Compound; Symmetry; Case; Theory; DOS within ~0.2 eV of EF [states/eV per atom]
TiTaAl4; Amm2; -; revPBE; 0.421
NiCu; -; thin film exposing the (101) face, about 8 Å thick ({111} on the underlying cubic axes), with Al for the outermost Cu; RPBE; 0.645